First-principles data

Crystal, Symmetry, Case, Method, Remark, Result
rhombohedral ScIn₂GaO₆, No. 146, -, r2SCAN+D3(BJ), -, hole eff. mass (directional harmonic avg.) 1.988 m0; Voigt–Reuss–Hill shear modulus 78.28 GPa; Young's modulus E in the Hill approximation 206.9 GPa; C11 329.5 GPa; C12 166.8 GPa
orthorhombic rubidium lead iodide, No. 63, -, DFT-PBEsol, doubtful, hole eff. mass (directional harmonic avg.) 0.517 m0
CdZnCl2Br2, Cm, +1% biaxial strain in the (100) plane, r2SCAN+D3(BJ), doubtful, hole eff. mass (directional harmonic avg.) 1.145 m0
trigonal SnSi₅C₆, No. 156, "(101̄0) biaxial strain, ε_∥ = -3.6%, ε_⊥ = 0", DFT-PBEsol, doubtful: the gap is so narrow that the bands may be inverted, hole eff. mass (directional harmonic avg.) 0.627 m0